Simulation summary

compound  system  functional  remark  adsorbate-induced vacuum level shift relative to the adsorbate-free surface [eV]
α-cristobalite SiO$_2$(101) surface with 4.9 single silanol groups per nm²  adsorbed product of the step O-H* + HfCp(NMe2)3 → O-Hf(NMe2)3* + CpH, θ = 0.61 nm⁻²  r2SCAN on r2SCAN+rVV10 geometries  the product may have lower forms  -0.42